Computed values

When O$_4$OsV in Cmmm is calculated with r2SCAN+U, the shear modulus is 111 GPa and the Young's modulus is 290 GPa.
We ran r2SCAN+rVV10 on Ga$_2$N$_4$SiZn in I$\bar{4}$2m (temperature: 300) and found that its lattice thermal conductivity along c at 300 K by the Boltzmann equation in r2SCAN is 78.55 W/(m K) and its rise in the lattice thermal conductivity in r2SCAN with dispersion forces at 300 K with one isotope of each element is 8.3 %.
We ran r2SCAN meta-GGA on the (110) CoFePt surface in I4mm and found that its surface energy is 2.11 J/m².
We ran r2SCAN meta-GGA on Pt$_2$Si in Fm$\bar{3}$m and found that its net moment is 0.00 μB per atom.
When As$_2$BaMg in Imm2 is calculated with r2SCAN meta-GGA, the density is 4.72 g/cm³, the energy above competing phases is 40 meV/atom, the cohesive energy is 3.42 eV/atom and the states at Fermi level is 0.12 per eV per atom.
We ran r2SCAN meta-GGA on AlCu$_2$GaSe$_4$ in I$\bar{4}$ and found that its volume is 21.7 Å³ per atom.
We ran r2SCAN+rVV10 on Ba$_3$Bi$_2$O in Cmcm and found that its density is 6.67 g/cm³, its energy above competing phases is 58 meV/atom, its cohesive energy is 4.09 eV/atom and its states at Fermi level is 0.19 per eV per atom.
When bcc F$_6$S in Im$\bar{3}$m is calculated with HSE06 hybrid DFT, the calculated least direct gap is 8.58 eV.
We ran r2SCAN+rVV10 on As$_3$Ca$_2$GaInPt in P$\bar{6}$m2 and found that its density is 6.01 g/cm³, its energy above competing phases is 84 meV/atom, its cohesive energy is 4.05 eV/atom and its states at Fermi level is 0.28 per eV per atom.
We ran phonons at Γ and the response to a field (r2SCAN) on LiMoO$_2$ in P$\bar{1}$ and found that its static permittivity, as AMSET was given it is 17.6 and its polar phonon's effective energy is 72 meV.
We ran r2SCAN's bands fitted to HSE06's (with spin-orbit coupling) on I$_6$LiTa in R$\bar{3}$ (temperature: 900, bands: hse06, carriers: holes, doping: 19) and found that its band gap of the bands used, in HSE06 with spin-orbit coupling is 0.99 eV.
When SnGe7Te8 in R3m is calculated with Boltzmann equation in r2SCAN+rVV10, the ratio of the best direction's lattice thermal conductivity to the worst's at 300 K by the Boltzmann equation in r2SCAN is 1.48, the lattice thermal conductivity in its worst direction at 300 K by the Boltzmann equation in r2SCAN is 1.76 W/(m K), the mean width of the phonons, as a share of their frequency, at 300 K by the Boltzmann equation in r2SCAN is 1.81 % and the mean lattice thermal conductivity in r2SCAN with dispersion forces at 300 K is 2.33 W/(m K).
When N$_4$SrTa$_2$ in P2$_1$ is calculated with HSE06 hybrid DFT, the volume is 17.6 Å³ per atom.
We ran r2SCAN meta-GGA on CuSbSeSn$_2$Te$_3$ in R3m and found that its energy above competing phases is 52 meV/atom.
We ran HSE06 hybrid DFT on PtGaIrTeS2 in P21 and found that its net moment is 0.00 μB per atom.
When the (0001) O$_6$Pt$_2$Ti surface in P$\bar{3}$1m is calculated with r2SCAN meta-GGA (remark: may be polar), the surface energy is 2.53 J/m².
We ran HSE06 hybrid DFT on B$_2$BeO$_4$ in Pmn2$_1$ and found that its calculated band gap is 9.72 eV.
When AgGdO$_3$ in Pbcm is calculated with r2SCAN meta-GGA, the volume is 13.6 Å³ per atom.
When N$_3$Sc$_3$Zr in Cm is calculated with r2SCAN meta-GGA, the volume is 13.4 Å³ per atom.
When Na2PrIO6 in P21/c is calculated with r2SCAN meta-GGA (remark: 4f levels left out), the calculated band gap is 3.25 eV.
When CaCuGeLiS$_4$ in Pc is calculated with r2SCAN meta-GGA, the net moment is 0.00 μB per atom.
We ran DFT (PBEsol) on the (0001) CoSb$_3$Zr$_5$ surface in P6$_3$/mcm (spin-restricted) and found that its surface energy is 1.51 J/m².
When Ca2SnO4 in Pbam is calculated with r2SCAN meta-GGA, the density is 4.79 g/cm³, the energy above competing phases is -26 meV/atom and the cohesive energy is 5.42 eV/atom.
When Zr10Co5Ir4CuSn2Bi8 in P-4 (temperature: 900, bands: hse06, carriers: electrons, doping: 19) is calculated with AMSET without the carriers' screening of phonons (r2SCAN's bands fitted to HSE06's, with spin-orbit coupling), the mobility of electrons at 900 K by AMSET is 10 cm²/(V s), the mobility of electrons at 900 K by AMSET along the second-best axis is 6 cm²/(V s), the share of polar phonons in the pure crystal's scattering of electrons at 900 K is 98 %, the rate at which polar phonons scatter electrons in the pure crystal at 900 K is 107.3 per ps, the mobility with 10¹⁹ electrons per cm³ at 900 K by AMSET is 9 cm²/(V s) and the conductivity with 10¹⁹ electrons per cm³ at 900 K by AMSET is 15 S/cm.